{"formula": "monoclinic Al2Sb4O13", "sg": "C2/m", "xc": "r²SCAN", "B_0 [GPa]": 182}
{"formula": "hexagonal Gd2MoRu3", "sg": "P63/mmc", "xc": "r²SCAN", "B_0 [GPa]": 160}
{"formula": "tetragonal Zr2CoRu5B2", "sg": "P4/mbm", "xc": "r²SCAN", "B_0 [GPa]": 249}
{"formula": "tetragonal BaIr3Sn4", "sg": "P4/mmm", "xc": "r²SCAN", "B_0 [GPa]": 113}
{"formula": "monoclinic LaB3O6", "sg": "P21", "xc": "r²SCAN", "B_0 [GPa]": 172}
{"formula": "cubic PaIrSn", "sg": "F-43m", "xc": "r2SCAN+rVV10", "B_0 [GPa]": 152}
{"formula": "ThIr2Al2", "sg": "P4/nmm", "xc": "r²SCAN", "B_0 [GPa]": 162}
{"formula": "half-Heusler NbCoSb", "xc": "r²SCAN", "B_0 [GPa]": 168}
{"formula": "trigonal LaGdAu2Ge2", "sg": "P3m1", "xc": "r²SCAN", "B_0 [GPa]": 91}
{"formula": "NaSc(CO3)2", "sg": "R-3", "xc": "r²SCAN", "B_0 [GPa]": 62}
{"formula": "monoclinic KBa4BiP2", "sg": "C2/c", "case": "treated as non-magnetic", "xc": "r2SCAN+rVV10", "B_0 [GPa]": 23}
{"formula": "orthorhombic Y2Ga3Ge", "sg": "Pmm2", "xc": "r²SCAN", "B_0 [GPa]": 85}
{"formula": "orthorhombic CsMnO2", "sg": "Cmcm", "xc": "r2SCAN+rVV10", "B_0 [GPa]": 35}
{"formula": "orthorhombic YNiIn2", "sg": "Cmcm", "xc": "r²SCAN", "B_0 [GPa]": 89}
{"formula": "Ti2GaC MAX phase", "sg": "P63/mmc", "xc": "r²SCAN", "B_0 [GPa]": 151}
{"formula": "tetragonal SrRe2P2", "sg": "I4/mmm", "case": "treated as non-magnetic", "xc": "r²SCAN", "B_0 [GPa]": 101}
{"formula": "rhombohedral CoO(OH)", "sg": "R3m", "case": "treated as non-magnetic", "xc": "r²SCAN", "B_0 [GPa]": 151}
{"formula": "CsCrF4", "sg": "P-62m", "xc": "r2SCAN+rVV10", "B_0 [GPa]": 40}
{"formula": "monoclinic Ni3Ru2Re2O12", "sg": "C2/m", "xc": "PBE", "B_0 [GPa]": 237}
{"formula": "rhombohedral Zr3B4H3", "sg": "R-3m", "xc": "PBE", "B_0 [GPa]": 209}
{"formula": "Cs3Bi2Cl6F3", "sg": "P-3m1", "xc": "r2SCAN+rVV10", "B_0 [GPa]": 20}
{"formula": "CsCl-type IrAl", "xc": "PBE", "B_0 [GPa]": 230}
{"formula": "tetragonal VZn", "sg": "P4/nmm", "xc": "r²SCAN", "B_0 [GPa]": 135}
{"formula": "L21 ScCu2Al", "xc": "r²SCAN", "B_0 [GPa]": 119}